Simulation summary

melt-quenched amorphous Si0.59C0.05N0.36 (density 2.618 g/cm³) / r2SCAN with HSE06's shift (remark: a learned potential made the glass; this method failed a lab check: refractive index) / optical constant n at 633 nm 2.927
melt-quenched amorphous SnO2-Ga2O3-SiO2-Al2O3 (21.4 mol% SiO2, 14.3 mol% Ga2O3 and 4.8 mol% Al2O3, balance SnO2) / r2SCAN with HSE06's shift (remark: a learned potential made the glass) / optical constant n at 633 nm 1.895
melt-quenched amorphous In0.7Ga0.17Sn0.13O1.565 / r2SCAN with HSE06's shift (remark: a learned potential made the glass) / optical constant n at 633 nm 2.087
melt-quenched amorphous Sn0.55Ga0.25In0.2O1.775 / r2SCAN with HSE06's shift (remark: a learned potential made the glass) / optical constant n at 633 nm 2.053
melt-quenched amorphous In2O3-Ga2O3-SnO2-ZnO (27 mol% ZnO, 23.4 mol% In2O3 and 18.4 mol% Ga2O3, balance SnO2) / r2SCAN with HSE06's shift (remark: a learned potential made the glass) / optical constant n at 633 nm 2.056
melt-quenched amorphous ZnO-SiO2-WO3 (19 mol% SiO2 and 15 mol% WO3, balance ZnO) / r2SCAN with HSE06's shift (remark: a learned potential made the glass) / optical constant n at 633 nm 1.870
melt-quenched amorphous In0.4Zn0.39Sn0.21O1.41 / r2SCAN with HSE06's shift (remark: a learned potential made the glass) / optical constant n at 633 nm 2.125
melt-quenched amorphous In2O3-HfO2-MgO (38.9 mol% HfO2 and 22.2 mol% MgO, balance In2O3) / r2SCAN with HSE06's shift (remark: a learned potential made the glass) / optical constant n at 633 nm 2.033